Calculated properties

## NiBNP (P-6m2)
rev-vdW-DF2 results
remark: doubtful
average band velocity magnitude at EF: 2.852 10⁵ m/s

## orthorhombic Ta2WSi6 (C222)
MACE-MPA-0 (machine-learned potential) results
volume per atom: 14.1 Å^3/atom